First-principles data

compound & symmetry & functional & result \\
\hline
intermetallic HfTi₄Bi & C2/m, #12 & DFT (r2SCAN) & Drude plasma frequency 1.74 eV; root-mean-square Fermi velocity 1.88 ×10⁵ m/s; bulk resistivity × electron mean free path 33.1 ×10⁻¹⁶ Ω m²; minimum unscreened plasma frequency 1.32 eV; highest plasma frequency ωp in any direction 2.09 eV; best-axis ρλ 25.4 ×10⁻¹⁶ Ω m² \\
CsCl-type PdYb & - & DFT (r2SCAN) & Drude plasma frequency 3.28 eV; root-mean-square Fermi velocity 1.61 ×10⁵ m/s; bulk resistivity × electron mean free path 15.3 ×10⁻¹⁶ Ω m² \\
intermetallic Y₄Pd₃Ga₁₆ & P4/mmm, #123 & DFT (r2SCAN) & Drude plasma frequency 3.64 eV; root-mean-square Fermi velocity 6.47 ×10⁵ m/s; bulk resistivity × electron mean free path 25.7 ×10⁻¹⁶ Ω m²; minimum unscreened plasma frequency 2.40 eV; highest plasma frequency ωp in any direction 4.12 eV; best-axis ρλ 20.6 ×10⁻¹⁶ Ω m² \\
intermetallic Dy₂Cu₂In & P4/mbm, #127 & DFT (r2SCAN) & Drude plasma frequency 3.82 eV; root-mean-square Fermi velocity 3.88 ×10⁵ m/s; bulk resistivity × electron mean free path 14.2 ×10⁻¹⁶ Ω m²; minimum unscreened plasma frequency 3.16 eV; highest plasma frequency ωp in any direction 4.87 eV; best-axis ρλ 9.74 ×10⁻¹⁶ Ω m² \\
Nb2MoGa2 & P4/mbm & DFT (r2SCAN) & Drude plasma frequency 2.44 eV; root-mean-square Fermi velocity 3.36 ×10⁵ m/s; bulk resistivity × electron mean free path 30.3 ×10⁻¹⁶ Ω m²; minimum unscreened plasma frequency 2.16 eV; highest plasma frequency ωp in any direction 2.57 eV; best-axis ρλ 29.0 ×10⁻¹⁶ Ω m² \\
Mg3PtIn3 & P63/mmc & DFT (r2SCAN) & Drude plasma frequency 5.69 eV; root-mean-square Fermi velocity 9.18 ×10⁵ m/s; bulk resistivity × electron mean free path 14.4 ×10⁻¹⁶ Ω m²; minimum unscreened plasma frequency 5.26 eV; highest plasma frequency ωp in any direction 6.45 eV; best-axis ρλ 11.7 ×10⁻¹⁶ Ω m² \\
Cu2AuZnAl & P21/m & DFT (r2SCAN) & Drude plasma frequency 6.78 eV; root-mean-square Fermi velocity 9.21 ×10⁵ m/s; bulk resistivity × electron mean free path 10.4 ×10⁻¹⁶ Ω m²; minimum unscreened plasma frequency 6.67 eV; highest plasma frequency ωp in any direction 6.89 eV; best-axis ρλ 9.77 ×10⁻¹⁶ Ω m² \\
TiTaSi2As2 & P4mm & DFT (r2SCAN) & Drude plasma frequency 3.62 eV; root-mean-square Fermi velocity 5.23 ×10⁵ m/s; bulk resistivity × electron mean free path 20.8 ×10⁻¹⁶ Ω m²; minimum unscreened plasma frequency 2.07 eV; highest plasma frequency ωp in any direction 4.18 eV; best-axis ρλ 15.8 ×10⁻¹⁶ Ω m² \\
intermetallic MoRu₂ & C2/m, #12 & DFT (r2SCAN) & Drude plasma frequency 5.55 eV; root-mean-square Fermi velocity 4.74 ×10⁵ m/s; bulk resistivity × electron mean free path 8.12 ×10⁻¹⁶ Ω m²; minimum unscreened plasma frequency 4.98 eV; highest plasma frequency ωp in any direction 6.33 eV; best-axis ρλ 6.41 ×10⁻¹⁶ Ω m² \\
intermetallic Hf₆MnAl₂ & P6̄2m, #189 & DFT (r2SCAN) & Drude plasma frequency 2.12 eV; root-mean-square Fermi velocity 1.89 ×10⁵ m/s; bulk resistivity × electron mean free path 23.1 ×10⁻¹⁶ Ω m²; minimum unscreened plasma frequency 1.71 eV; highest plasma frequency ωp in any direction 2.75 eV; best-axis ρλ 16.5 ×10⁻¹⁶ Ω m² \\
Sn3IrS8 & C2/m & r2SCAN+rVV10 & Drude plasma frequency 1.62 eV; root-mean-square Fermi velocity 2.31 ×10⁵ m/s; bulk resistivity × electron mean free path 46.3 ×10⁻¹⁶ Ω m²; minimum unscreened plasma frequency 1.13 eV; highest plasma frequency ωp in any direction 2.13 eV; best-axis ρλ 30.3 ×10⁻¹⁶ Ω m² \\
Sr₂P (strontium phosphide) & R3̄m, #166 & r2SCAN+rVV10 & Drude plasma frequency 1.57 eV; root-mean-square Fermi velocity 3.57 ×10⁵ m/s; bulk resistivity × electron mean free path 73.9 ×10⁻¹⁶ Ω m²; minimum unscreened plasma frequency 1.33 eV; highest plasma frequency ωp in any direction 1.68 eV; best-axis ρλ 61.2 ×10⁻¹⁶ Ω m² \\
CrPuS₃ (chromium plutonium sulfide) & Pnma, #62 & DFT (r2SCAN) & Drude plasma frequency 0.39 eV; root-mean-square Fermi velocity 1.44 ×10⁵ m/s; bulk resistivity × electron mean free path 523 ×10⁻¹⁶ Ω m²; minimum unscreened plasma frequency 0.14 eV; highest plasma frequency ωp in any direction 0.65 eV; best-axis ρλ 203 ×10⁻¹⁶ Ω m² \\
intermetallic Ca₃AgIn & Cmcm, #63 & DFT (r2SCAN) & Drude plasma frequency 3.98 eV; root-mean-square Fermi velocity 5.22 ×10⁵ m/s; bulk resistivity × electron mean free path 17.4 ×10⁻¹⁶ Ω m²; minimum unscreened plasma frequency 3.32 eV; highest plasma frequency ωp in any direction 4.43 eV; best-axis ρλ 14.6 ×10⁻¹⁶ Ω m² \\
NiVTe (nickel vanadium telluride) & P3̄m1, #164 & r2SCAN+rVV10 & Drude plasma frequency 1.53 eV; root-mean-square Fermi velocity 1.50 ×10⁵ m/s; bulk resistivity × electron mean free path 36.4 ×10⁻¹⁶ Ω m²; minimum unscreened plasma frequency 0.75 eV; highest plasma frequency ωp in any direction 1.80 eV; best-axis ρλ 28.1 ×10⁻¹⁶ Ω m² \\
Ti3NiPd3As4 & Pm & DFT (r2SCAN) & Drude plasma frequency 0.84 eV; root-mean-square Fermi velocity 1.42 ×10⁵ m/s; bulk resistivity × electron mean free path 109 ×10⁻¹⁶ Ω m²; minimum unscreened plasma frequency 0.59 eV; highest plasma frequency ωp in any direction 1.03 eV; best-axis ρλ 72.0 ×10⁻¹⁶ Ω m² \\
intermetallic Cu₈Sn & I4/mmm, #139 & DFT (r2SCAN) & Drude plasma frequency 7.46 eV; root-mean-square Fermi velocity 9.67 ×10⁵ m/s; bulk resistivity × electron mean free path 8.97 ×10⁻¹⁶ Ω m²; minimum unscreened plasma frequency 7.40 eV; highest plasma frequency ωp in any direction 7.57 eV; best-axis ρλ 8.41 ×10⁻¹⁶ Ω m² \\
Mn₆Ga₂N (manganese gallium nitride) & P4/mmm, #123 & DFT (r2SCAN) & Drude plasma frequency 3.93 eV; root-mean-square Fermi velocity 3.63 ×10⁵ m/s; bulk resistivity × electron mean free path 12.8 ×10⁻¹⁶ Ω m²; minimum unscreened plasma frequency 3.53 eV; highest plasma frequency ωp in any direction 4.12 eV; best-axis ρλ 11.9 ×10⁻¹⁶ Ω m² \\
intermetallic Zr₃PtCu₂Al₃ & P6̄2m, #189 & DFT (r2SCAN) & Drude plasma frequency 2.57 eV; root-mean-square Fermi velocity 3.14 ×10⁵ m/s; bulk resistivity × electron mean free path 24.7 ×10⁻¹⁶ Ω m²; minimum unscreened plasma frequency 1.98 eV; highest plasma frequency ωp in any direction 3.45 eV; best-axis ρλ 14.5 ×10⁻¹⁶ Ω m² \\
Sr3PdAg2 & Pnma & DFT (r2SCAN) & Drude plasma frequency 2.12 eV; root-mean-square Fermi velocity 3.20 ×10⁵ m/s; bulk resistivity × electron mean free path 38.2 ×10⁻¹⁶ Ω m²; minimum unscreened plasma frequency 1.94 eV; highest plasma frequency ωp in any direction 2.32 eV; best-axis ρλ 32.9 ×10⁻¹⁶ Ω m² \\
Ti6C5F & C2/m & DFT (r2SCAN) & Drude plasma frequency 3.95 eV; root-mean-square Fermi velocity 4.42 ×10⁵ m/s; bulk resistivity × electron mean free path 14.3 ×10⁻¹⁶ Ω m²; minimum unscreened plasma frequency 3.69 eV; highest plasma frequency ωp in any direction 4.30 eV; best-axis ρλ 12.7 ×10⁻¹⁶ Ω m² \\
FeIrO5 & P-1 & r2SCAN+U & Drude plasma frequency 1.98 eV; root-mean-square Fermi velocity 2.18 ×10⁵ m/s; bulk resistivity × electron mean free path 29.7 ×10⁻¹⁶ Ω m²; minimum unscreened plasma frequency 1.46 eV; highest plasma frequency ωp in any direction 2.32 eV; best-axis ρλ 21.7 ×10⁻¹⁶ Ω m² \\
Ti₅AlSb₃ (titanium aluminum antimonide) & P6₃/mcm, #193 & DFT (r2SCAN) & Drude plasma frequency 2.01 eV; root-mean-square Fermi velocity 2.12 ×10⁵ m/s; bulk resistivity × electron mean free path 28.6 ×10⁻¹⁶ Ω m²; minimum unscreened plasma frequency 1.95 eV; highest plasma frequency ωp in any direction 2.12 eV; best-axis ρλ 28.5 ×10⁻¹⁶ Ω m² \\
intermetallic La₂RuAg & P4/mmm, #123 & DFT (r2SCAN) & Drude plasma frequency 4.16 eV; root-mean-square Fermi velocity 4.92 ×10⁵ m/s; bulk resistivity × electron mean free path 14.7 ×10⁻¹⁶ Ω m²; minimum unscreened plasma frequency 3.48 eV; highest plasma frequency ωp in any direction 4.46 eV; best-axis ρλ 12.9 ×10⁻¹⁶ Ω m² \\